DFT results

Pca2₁ ZrO₂ with 12.5% La on cation sites and compensating vacancies on 3.12% of O sites, dopants filling adjacent cation planes perpendicular to the b axis in turn, Zr₂₈La₄O₆₂ cell at zero stress, coherent polarization reversal along the Pbcm pathway, O ions moving across the cation planes / r2SCAN+rVV10 (remark: not checked against measurements; includes an atom's hop to another site) / energy barrier for polarization reversal 114.5 meV per formula unit / total energy change on polarization reversal with the dopant configuration frozen 15.0 meV per formula unit / spontaneous polarisation along c, taken as half the switched charge 65.2 μC/cm²
amorphous SiO₂ with 4.1 OH/nm², inhibitor layer of pyridine (bound by pyridine → pyridine*), 1.45 nm² surface unit cell / optB88-vdW//r2SCAN+rVV10 (remark: r2SCAN+rVV10 missed its lab check on layers' densities and losses; one patch of a glass that a learned potential made; the slab has a lower form; this layer may not form) / differential adsorption reaction energy per molecule, 0 → 0.7 molecules/nm² (negative = exothermic) -1.32 eV / differential adsorption reaction energy per molecule, 0.7 → 1.4 molecules/nm² (negative = exothermic) -1.02 eV